TaRuCoAl [P4mm]; GGA-PBE; E_f -0.49 eV per atom
trigonal MoHfN [P3m1]; TPSS; E_f -0.81 eV per atom
tetragonal Hf2SrBaO6 [P4/mmm]; DFT-LDA (remark: doubtful: it includes the strain energy of another functional's geometry); E_f -3.82 eV per atom
cubic germanium(II) sulfide (GeS) [F-43m]; r2SCAN+rVV10; E_f 0.13 eV per atom; vs measured: GeS (orthorhombic, Pnma): formation enthalpy -69 kJ/mol, or -0.358 eV/atom